When indium on the palladium site (In(Pd)) in kotulskite (palladium monotelluride) (space group P63/mmc, #194) (1-in-16 replacement) is calculated with SevenNet-0 (machine-learned potential), the substitutional energy is 0.4 eV.
When vanadium on the tungsten site in tetragonal tungsten silicide (space group I4/mmm, #139) (1-in-9 replacement) is calculated with DFT (PBEsol), the substitutional energy is -0.4 eV.
When boron on the silicon site (B(Si)) in silicon(IV) sulfide (space group P21/c, #14) (1-in-12 replacement) is calculated with PBE+D3(BJ), the substitutional energy is 2.2 eV.
When sulfur on the arsenic site (S(As)) (site 4 of 5) in InGa5PAs5 (space group P3m1, #156) (1-in-15 replacement) is calculated with DFT (PBEsol) (remark: doubtful), the substitutional energy is 0.2 eV.
We ran PBEsol+D3 on chlorine on the bromine site (Cl(Br)) (site 2 of 2) in antimony(III) bromide (space group C2/m, #12) (1-in-24 replacement) (remark: doubtful: it includes the strain energy of another functional's geometry) and found that its substitutional energy is -0.1 eV.
We ran DFT (PBEsol) on tin on the aluminum site (Sn(Al)) in AlB2P2As (space group Imm2, #44) (1-in-5 replacement) and found that its substitutional energy is 2.0 eV.
We ran DFT (PBE) on zinc on the indium site (Zn(In)) in ordered In0.5Al0.5Sb (space group Pmm2, #25) (1-in-8 replacement) (remark: doubtful) and found that its substitutional energy is -0.1 eV.
We ran DFT (PBE) on cadmium on the indium site (Cd(In)) (next to 3 As and 1 P) in ordered InP0.5As0.5 (space group R3m, #160) (in-plane biaxial strain of +3%, (0001) orientation (pseudocubic {111}), 1-in-14 substitution) and found that its substitutional energy is 0.9 eV.